First-principles data

r2SCAN+rVV10 predicts that Tl₂NbCl₆ (space group I4/mmm, No. 139) has a maximum integrated spin magnetization within an atomic sphere of 0.61 Bohr magnetons.

r2SCAN+U predicts that spinel ZnMn₂O₄ has an electric field gradient Vzz at Zn of -1.15 ×10²¹ V/m², a η of the EFG at Zn of 0.31, a Zn NQCC (absolute value) of 3.40 MHz, a highest Zn NQR frequency of 1.00 MHz, an electric field gradient Vzz at Mn of 1.72 ×10²¹ V/m² and a η of the EFG at Mn of 0.34.